DFT-r2SCAN run on Sc₄O₃ in I4/mmm, non-spin-polarized finished: formation energy = -2.67 eV atom⁻¹